Simulation summary

We ran r²SCAN on a (001) slab of Cs1 Mo1 O3 [#11] (thickness t = 14.2 Å) and found that its mean distance to the nearest neighbour is 2.080 Å, its distance between the film's outermost nuclei is 11.62 Å and its shortest distance between two atoms is 1.728 Å. When a (110) slab of C3 Ge1 Si4 [#26] (thickness t = 8.6 Å) is calculated with HSE, the mean distance to the nearest neighbour is 1.912 Å, the distance between the film's outermost nuclei is 7.227 Å and the shortest distance between two atoms is 1.765 Å. When the (10-10) surface of La3AgAl3Ge2 [P-62m] (18.9 Å film) is calculated with r²SCAN, the mean distance to the nearest neighbour is 2.855 Å, the distance between the film's outermost nuclei is 18.01 Å and the shortest distance between two atoms is 2.613 Å. When the (11-20) surface of SrPt2Ge [P63/mmc] (10.8 Å film) is calculated with r²SCAN, the mean distance to the nearest neighbour is 2.676 Å, the distance between the film's outermost nuclei is 8.781 Å and the shortest distance between two atoms is 2.498 Å. When a (100) slab of Mo4 Nb1 W1 [#35] (thickness t = 7.9 Å) is calculated with r²SCAN, the mean distance to the nearest neighbour is 2.539 Å, the distance between the film's outermost nuclei is 6.347 Å and the shortest distance between two atoms is 2.418 Å. When a (100) slab of ordered Mg0.2Hg0.4Zn0.4Se [#119] (thickness t = 4.2 Å) is calculated with HSE, the mean distance to the nearest neighbour is 2.464 Å, the distance between the film's outermost nuclei is 2.904 Å and the shortest distance between two atoms is 2.379 Å. When a freestanding sheet of Mo1 Pt1 S6 Sn1 [#149] (number of layers: 3) is calculated with r²SCAN+rVV10, the mean distance to the nearest neighbour is 2.399 Å, the height between the outermost atoms is 13.76 Å and the mean spacing of the layers is 5.548 Å. When the (110) surface of Ta4Ru3Al [P4/mmm] (6.3 Å film) is calculated with r²SCAN, the mean distance to the nearest neighbour is 2.631 Å, the distance between the film's outermost nuclei is 4.735 Å and the shortest distance between two atoms is 2.547 Å. We ran r²SCAN on the (110) surface of NbMo4 [I4/m] (15.0 Å film) and found that its mean distance to the nearest neighbour is 2.657 Å, its distance between the film's outermost nuclei is 13.70 Å and its shortest distance between two atoms is 2.486 Å. We ran r²SCAN on the (110) surface of ZrTiPd2 [P4/mmm] (8.7 Å film) and found that its mean distance to the nearest neighbour is 2.666 Å, its distance between the film's outermost nuclei is 6.788 Å and its shortest distance between two atoms is 2.525 Å. When a (100)-oriented film of ordered Cd0.6Zn0.4S (≈8-Å-thick layer, film plane {110} in the underlying cubic frame, outermost S exchanged for Te) is calculated with GGA-PBEsol, the mean distance to the nearest neighbour is 2.420 Å, the height between the outermost atoms is 7.454 Å and the distance from a replaced site to the nearest atom of the rest of the film is 2.531 Å. We ran r²SCAN on a (010) slab of plutonium [#70] (thickness t = 6.9 Å) and found that its mean distance to the nearest neighbour is 2.319 Å, its distance between the film's outermost nuclei is 5.338 Å and its shortest distance between two atoms is 2.295 Å.